Calculated properties

At the r²SCAN level, In₃NiPd₂ in P3m1, #156 shows an enthalpy of formation of -0.11 eV atom⁻¹.
According to r2SCAN+SOC, Ag6CdAl in P4/mmm has an electronic DOS in a window of about ±0.2 eV centered on the Fermi energy of 0.293 states/eV per atom.
According to SevenNet-0 (machine-learned potential), WMoIr2Co4 in Amm2 has an arithmetic mean of the Voigt and Reuss shear moduli of 60.16 GPa, an E_VRH of 167.9 GPa, a Poisson's ratio (Voigt–Reuss–Hill average) of 0.395, a polycrystalline longitudinal elastic wave velocity v_l of 4.881 km s⁻¹, a transverse wave speed c_T in a polycrystalline solid of 2.032 km s⁻¹ and an elastic-constant Debye temperature T_D of 292.4 K.
At the MN15 level, ordered Cd₀.₂₅Hg₀.₅Zn₀.₂₅S in C2, #5 shows a computed band gap of 2.79 eV.
According to r²SCAN, rammelsbergite (NiAs2) in Pnnm (+0.75% biaxial strain in the (001) plane) has a computed band gap of 0.00 eV. In experiments on unstrained NiAs2 (β, rammelsbergite, marcasite type, Pnnm), the band gap is 0.05 eV (ceramic, thermal gap, approximate, from data at 400-500 K, resistivity vs temperature).
According to r²SCAN, NW₂ in P3̄1m, #162 has an enthalpy of formation of -0.05 eV atom⁻¹. In experiments on NW2 (Fm-3m), the formation enthalpy is -17.2 kcal/mol (298 K).
According to LDA, Sc2Ru3Co in R-3m has a magnetization M of 0.00 μB per atom.
According to v2-sregTM, Co2ZrSi2 in I4/mmm (+3% biaxial strain in the (100) plane, other dimensions held) has an electronic DOS in a window of about ±0.2 eV centered on the Fermi energy of 0.513 states/eV per atom.